DFT results

| crystal | space group | theory | configurational energy (C222 ordering taken as zero) [meV/atom] |
|---|---|---|---|
| SnSi<sub>2</sub>Ge<sub>3</sub> | I-4m2 | GGA-PBEsol | 3.199 |